Computed values

* monoclinic HfO2 (space group P21/c), C on O's site next to Ca on Hf's site, charge -1, spin 1/2, on the O site with 3 Hf at a mean 2.08 Å, about C1 symmetry, nucleus: Hf with 6 O at 2.03 to 2.28 Å and 1 C at 2.22 Å, 2.22 Å from the atom with the most spin: DD-PBE0 on HSE06 geometries (remark: the isotropic part lacks core polarization) Hf-177 isotropic HFCC -19.4 MHz, ¹⁷⁷Hf dipolar HFC A<sub>dip</sub> (A∥ = A<sub>iso</sub> + 2A_dip) 1.37 MHz